{"compound": "wurtzite GaN", "space_group": "P63mc", "system": "B on Ga's site next to interstitial N, charge 0, spin 1/2, about Cs symmetry, nucleus: N with 1 N at 1.35 Å and 3 Ga at 1.94 to 2.01 Å, 1.35 Å from the atom with the most spin", "method": "r²SCAN on HSE06 geometries", "remark": "in a test radical the isotropic part was over 25% off the all-electron value", "isotropic ¹⁴N hyperfine coupling a [MHz]": 14.6, "axial ¹⁴N hyperfine coupling b (A∥ = a + 2b) [MHz]": 12.3}
{"compound": "Si2N2O", "space_group": "Cmc21", "system": "Al on Si's site next to interstitial H, charge +1, spin 1/2, about C1 symmetry, nucleus: N with 3 Si at 1.72 to 1.76 Å, 2.76 Å from the atom with the most spin", "method": "HSE06", "isotropic ¹⁴N hyperfine coupling a [MHz]": 4.78, "axial ¹⁴N hyperfine coupling b (A∥ = a + 2b) [MHz]": 2.89, "quadrupole coupling eQVzz/h of ¹⁴N [MHz]": -2.05, "field-gradient asymmetry η": 0.19, "net spin on the atom (in its Voronoi cell) [electrons]": 0.051, "net s spin on the atom (in its PAW sphere) [electrons]": 0.002}
{"compound": "w-AlN", "system": "interstitial Al, charge 0, spin 1/2, about Cs symmetry, nucleus: N with 5 Al at 1.85 to 2.11 Å, 3.26 Å from the atom with the most spin", "method": "HSE06", "isotropic ¹⁴N hyperfine coupling a [MHz]": 29.6, "axial ¹⁴N hyperfine coupling b (A∥ = a + 2b) [MHz]": 2.79, "quadrupole coupling eQVzz/h of ¹⁴N [MHz]": -1.86, "field-gradient asymmetry η": 0.37, "net spin on the atom (in its Voronoi cell) [electrons]": 0.067, "net s spin on the atom (in its PAW sphere) [electrons]": 0.010}
{"compound": "beta-Si3N4", "space_group": "P63/m", "system": "C on Si's site next to C on Si's site, charge +1, spin 1/2, about Cs symmetry, nucleus: N with 1 C at 1.46 Å and 1 Si at 1.79 Å, with the most spin", "method": "PBEsol on HSE06 geometries", "isotropic ¹⁴N hyperfine coupling a [MHz]": 23.4, "axial ¹⁴N hyperfine coupling b (A∥ = a + 2b) [MHz]": 34.0, "quadrupole coupling eQVzz/h of ¹⁴N [MHz]": -4.81, "net spin on the atom (in its Voronoi cell) [electrons]": 0.688}
{"compound": "BN", "space_group": "F-43m", "system": "B vacancy defect, charge -2, spin 1/2, about C3v symmetry, nucleus: N with 3 B at 1.47 to 1.48 Å, 2.77 Å from the atom with the most spin, mean of 3 alike", "method": "r²SCAN on HSE06 geometries", "remark": "in a test radical the isotropic part was over 25% off the all-electron value", "isotropic ¹⁴N hyperfine coupling a [MHz]": 6.54, "axial ¹⁴N hyperfine coupling b (A∥ = a + 2b) [MHz]": 3.40}